crystal; system; functional; remark; result
a free-standing (111) film of 5 cation layers cut from polar orthorhombic (Pca21) ZrO2; polar axis c, with 2 H2O taken up on each face and 1 × (H⁺ taken off on the positive face and H⁺ added on the negative face) per 46 Å² cell; r2SCAN+rVV10; "not checked against measurements; sensitive to the arrangement of H"; "vacuum level at the polarization's positive face minus that at its negative face -0.48 eV; change in ionisation energy from the bare film (from the bulk band edge, mean of both faces) -1.10 eV"
freestanding Hf0.5Zr0.5O2 membrane with (100) faces and 6 cation layers, derived from the polar oIII polymorph (Pca2_1); polar axis c, Hf and Zr in alternate planes, with 1 H2O taken up on each face per 26 Å² cell; LDA on r2SCAN+rVV10 geometries; "not checked against measurements; sensitive to the arrangement of H"; vacuum level at the polarization's positive face minus that at its negative face -0.18 eV